Calculated properties

[a mean-field microkinetic model on optB88-vdW//rev-vdW-DF2 (worse than guessing on published processes)] AB-type thermal ALD of Rh on the Rh(111) surface (A = Rh(hfac)(CO)₂, B = N₂O), doses: 10 Pa for 2 s then 100 Pa for 10 s, with 5 s purges, hfac: hexafluoroacetylacetonate (remark: this model missed its lab check; the model has no sink for the precursor's carbon, so any that stays limits growth; no growth of Rh, with solid C favoured; that may be false, as this functional puts deposition too far uphill): net Rh gain per ALD cycle at a substrate temperature of 100 °C = 0.00 atoms/nm²